Computed values

With rev-vdW-DF2//r²SCAN+rVV10, we obtain for the reaction [C4H9S]* + MoCl5 → Cl* + [C4H9S]MoCl4 at a full inhibitor layer of butanethiol (bound by BuSH + OH* → C4H9S* + H2O; 4.1 per nm²), less one molecule per cell, on amorphous MoO3 with 4.1 OH per nm² (a model of molybdenum's native oxide) (1.46 nm² cell) (remark: not checked against measurements; one patch of a glass that a learned potential made; other bonds change too) a reaction energy including product desorption, relative to the separated reactants of 0.34 eV. Calculations on the vapor-phase elimination of atomic Cl from SnCl3(NiPr2) to give SnCl2(NiPr2) with ωB97M-V//ωB97X-D3(BJ) (remark: not checked against measurements) yield a bond dissociation energy at 0 K of 3.35 eV. With optB88-vdW//rev-vdW-DF2, we obtain for the reaction CO2* → CO* + O* on Al-terminated RuAl(100) (remark: not checked against measurements) a reaction energy E_rxn, non-interacting separate adsorbates of 0.27 eV. Calculations on the reaction Ru(acac)3* + O* → Ru(CH3C(O)CHC(CH2)O)(acac)2* + OH* on Ru(10-11) (acac: acetylacetonate) with r²SCAN+rVV10//rev-vdW-DF2 (remark: the same calculation in rev-vdW-DF2 missed its lab check; close to its periodic image, so may depend on the cell's size; the barrier may be too low, as DFT didn't follow the whole path) yield a transition-state energy relative to the separately adsorbed reactants of 1.06 eV.